orthorhombic BaSbO2Cl (space group Cmcm) by r2SCAN+rVV10 → magnetic moment 0.00 μB/atom
rhombohedral GaCr(BO3)2 (space group R-3) by r2SCAN+U → free path beyond which half of the heat is carried at 300 K by the Boltzmann equation in r2SCAN+U 69.0 nm, share of the heat-carrying phonons' scattering that is by four-phonon collisions at 300 K by the Boltzmann equation in r2SCAN+U 2.8 %
triclinic Sr3Ga4O9 (space group P-1) by r2SCAN → volume 15.1 Å³/atom
monoclinic BaMn6O12 (space group C2/m) by r2SCAN → magnetic moment 0.00 μB/atom
orthorhombic VSbO4 (space group Pbcn) by the Bethe-Salpeter equation (on r2SCAN's bands) → binding energy of the lowest singlet exciton by the Bethe-Salpeter equation 0.474 eV, best-polarised oscillator strength of the first bright exciton 2.06 per nm³, total oscillator strength of the first bright exciton 0.69 per nm³, separation of the lowest singlet from the first that isn't dark 0.000 meV, height of the first bright exciton above the lowest singlet 0.000 meV
tetragonal Pb9TiO11 (space group P4) by MPB, on r2SCAN+rVV10 with the gap of HSE06 → shortest wavelength at which a waveguide's dispersion is anomalous 727 nm
monoclinic Zr4InN (space group P2/m) by r2SCAN → resistivity at 300 K of a square wire 8 nm wide in r2SCAN, with any correction for spin-orbit coupling 75.7 μΩ cm, Drude lifetime of the electrons at 300 K in r2SCAN, with any correction for spin-orbit coupling 11.4 fs, phonon-limited resistivity at 77 K by Ziman's formula in r2SCAN, with any correction for spin-orbit coupling 12.93 μΩ cm, plasma energy in r2SCAN, with any correction for spin-orbit coupling 2.24 eV, rise of the phonon-limited resistivity with temperature at 300 K in r2SCAN, with any correction for spin-orbit coupling 0.370 % per K, ratio of the highest to the lowest resistivity by direction in r2SCAN, with any correction for spin-orbit coupling 2.18
tetragonal RuZn3 (space group I4/mmm), non-spin-polarized by r2SCAN → formation energy -0.17 eV/atom